Calculated properties

[DFT-r2SCAN] 4H-SiC channel with an a-Al0.8Ti0.2O1.6 dielectric (remark: a learned potential made the glass): insulator mass density ρ = 3.134 g cm⁻³, optical dielectric constant of the insulator = 3.111